Formula & Symmetry & Case & Theory & Remark & Result \\
\hline
MnBeO$_{2}$ & I-42d, tetragonal & on the lattice of BeCdO2 & HSE06 & - & compression modulus 113 GPa \\
GaIn$_{3}$O & Pm-3m, cubic & on the lattice of Y3GaO & PBEsol+SOC & - & electronic density of states near the Fermi level (within about 0.2 eV) 0.531 states/eV per atom \\
Ga$_{2}$NiCo$_{4}$Ru & R-3m, rhombohedral & - & PET-OMat-S (machine-learned potential) & - & average volume per atom 12.0 Å3/atom \\
HgBeSiSe$_{4}$ & I-4, tetragonal & - & revM11 & - & calculated bandgap energy 6.48 eV \\
KPH & P1, triclinic & - & r²SCAN & doubtful: two programs disagree under PBEsol & average volume per atom 25.3 Å3/atom \\
Ag3PSe4 & P-43m & - & rSCAN & - & average volume per atom 25.2 Å3/atom \\
RuMg$_{2}$H$_{6}$ & Fm-3m, cubic & at 12 GPa & PBEsol & - & m$_{e}$* 0.69 m_e \\
Y3NbO7 & Cmcm & - & HSE06 & - & lattice parameter along the a axis 10.51 angstrom; length of lattice vector b 7.299 angstrom; c-axis length 7.449 angstrom; volumetric mass density 5.483 g/cm^3; average nearest-neighbor distance 2.078 angstrom; minimum first-shell distance around Nb 1.945 angstrom \\
Pd$_{4}$TiMg & Cmmm, orthorhombic & - & r²SCAN & - & average volume per atom 15.3 Å3/atom \\
Kr & P6$_{3}$/mmc, hexagonal & - & rVV10 & - & hole effective mass (harmonic mean over directions) 1.762 m_e \\
Y$_{3}$SiN & Cmcm, orthorhombic & -0.5% biaxial strain in the (001) plane & r²SCAN & - & average volume per atom 20.9 Å3/atom \\
Cd$_{3}$ZnTeSe$_{3}$ & R3m, rhombohedral & - & LDA & - & average volume per atom 26.8 Å3/atom \\
Al$_{2}$Bi$_{2}$BaO$_{7}$ & R32, rhombohedral & - & PBEsol & - & average volume per atom 17.6 Å3/atom \\
Pt$_{3}$SnS$_{4}$Se$_{4}$ & P3m1, trigonal & - & HSE06+D3(BJ) & - & calculated direct gap E$_{g}$,dir 1.315 eV \\
CdPbSe$_{2}$ & Pmc2$_{1}$, orthorhombic & - & SCAN0 & - & calculated bandgap energy 2.74 eV \\
Ta3Mo5 & Imm2 & at 2 GPa & optB88-vdW & - & electronic density of states near the Fermi level (within about 0.2 eV) 0.489 states/eV per atom \\
HgSrBaGe & P4$_{2}$/mmc, tetragonal & - & PBEsol & - & electronic density of states near the Fermi level (within about 0.4 eV) 0.533 states/eV per atom; relative energy E$_{rel}$ (reference: F-43m ordering) 61.07 meV atom⁻¹ \\
Hg$_{6}$MgSe$_{5}$Te$_{2}$ & R3m, rhombohedral & - & PET-OMat-S (machine-learned potential) & - & G$_{Hill}$ 13.82 GPa; Hill-averaged Young's modulus 37.00 GPa; elastic stiffness coefficient c$_{11}$ 60.69 GPa; elastic stiffness coefficient c$_{12}$ 27.96 GPa; elastic stiffness coefficient c$_{13}$ 25.03 GPa; elastic stiffness coefficient c$_{33}$ 66.34 GPa \\
AgF$_{2}$H & R-3m, rhombohedral & - & PBEsol & - & m$_{e}$* 0.55 m_e \\
Ti3Ru2Ga3 & P-62m & - & r²SCAN & - & electronic density of states near the Fermi level (within about 0.2 eV) 0.655 states/eV per atom \\
Pb3S2Se & C2/c & - & GAM & - & formation energy from the elements -0.44 eV/atom \\
CaBeSe2 & I-42d & - & HSE06 & - & calculated bandgap energy 3.27 eV \\
KNaZn3O4 & Cm & +2.25% biaxial strain in the (001) plane & r²SCAN & - & longest Zn bond length in the first coordination shell 2.034 angstrom; strain perpendicular to the (001) plane -2.836 % \\
CuFeSi & P6$_{3}$/mmc, hexagonal & - & PBEsol & not the ground state & volumetric mass density 7.381 g/cm^3; average nearest-neighbor distance 2.339 angstrom; lattice parameter along the a axis 3.934 angstrom; c-axis length 4.952 angstrom; mean Cu-site bond distance (CN = 11) 2.480 angstrom \\
Ga$_{3}$BiN$_{4}$ & Pmm2, orthorhombic & - & PBEsol & - & lowest zone-center optical phonon frequency (negative if imaginary) 68.16 cm-1 \\
VMgO$_{3}$ & Cmcm, orthorhombic & -3% biaxial strain in the (010) plane, other dimensions held & PBEsol & - & maximum local spin moment 0.983 Bohr magnetons; median energy of optical transitions 6.656 eV; total energy per atom referenced to zero strain 23.06 meV atom⁻¹; mean biaxial stress (tension positive) -9.078 GPa \\
GaCr$_{6}$P & Pm-3, cubic & - & PBEsol & - & lowest zone-center optical phonon frequency (negative if imaginary) 184.6 cm-1 \\
PtSn$_{3}$S$_{7}$Te & R3m, rhombohedral & +2% uniaxial strain along [0001] & HLE17 & doubtful & m$_{e}$* 0.60 m_e \\
PbZn$_{4}$GeO$_{8}$ & C2/m, monoclinic & - & SevenNet-l3i5+D3(BJ) (machine-learned potential) & - & average volume per atom 11.6 Å3/atom \\
Ni$_{5}$Co$_{7}$ & Pmm2, orthorhombic & +2% uniaxial strain along [001] & PBEsol & - & average volume per atom 10.5 Å3/atom \\
IrHf$_{5}$ & Cmmm, orthorhombic & at 4 GPa & PET-OMAD-S (machine-learned potential) & - & average volume per atom 18.8 Å3/atom \\
Pt$_{3}$SnS$_{3}$Se$_{5}$ & Pm, monoclinic & -1% biaxial strain in the (001) plane & MS0 & - & calculated direct gap E$_{g}$,dir 1.108 eV \\